DFT results

cubic Ga3S4 (Fd-3m, #227), spin-orbit: if heavy by isotropic Eliashberg theory in r2SCAN → superconducting temperature by isotropic Eliashberg theory 1.6 K
tetragonal NbTi3C4 (I4/mmm, #139) by isotropic Eliashberg theory in PBEsol → superconducting temperature by isotropic Eliashberg theory 0.8 K
cubic IrSr2 (Fm-3m, #225), spin-orbit: if heavy by Eliashberg theory (on r2SCAN's linear response, with PBEsol's spin-orbit correction) → superconducting temperature by isotropic Eliashberg theory 0.3 K, superconducting temperature by anisotropic Eliashberg theory in r2SCAN, with any correction for spin-orbit coupling 0.4 K, electron-phonon coupling λ 0.45, logarithmic mean energy of the phonons that couple in r2SCAN, with any correction for spin-orbit coupling 7.8 meV, Sommerfeld coefficient γ in r2SCAN, with any correction for spin-orbit coupling 11.30 mJ/(mol K²), London penetration depth without defects in r2SCAN, with any correction for spin-orbit coupling 71 nm
trigonal Ti4Al3N7 (P3m1, #156), spin-orbit: if heavy by isotropic Eliashberg theory in r2SCAN → superconducting temperature by isotropic Eliashberg theory 19.2 K
Zr6N5 (C2/m) by isotropic Eliashberg theory in r2SCAN → superconducting temperature by isotropic Eliashberg theory 5.2 K
rhombohedral GeP3 (germanium triphosphide) (R-3m, #166), spin-orbit: if heavy by isotropic Eliashberg theory in r2SCAN → superconducting temperature by isotropic Eliashberg theory 0.2 K
Nb2B (Cmcm), spin-orbit: if heavy by isotropic Eliashberg theory in r2SCAN → superconducting temperature by isotropic Eliashberg theory 0.6 K
rhombohedral ordered Zr0.5Ti0.5N (R-3m, #166), spin-orbit: if heavy by isotropic Eliashberg theory in r2SCAN → superconducting temperature by isotropic Eliashberg theory 12.6 K